Computed values

compound & case & method & Al–OH bond length [Å] & minimum Al–O(H2O) bond distance [Å] & longest Al–OH2 bond length [Å] \\
\hline
[Al(OH)₃(H₂O)₂]⁰(aq) & trigonal bipyramid, spin singlet & B3LYP-D4/C-PCM with no outer waters & 1.768 & 2.031 & 2.042 \\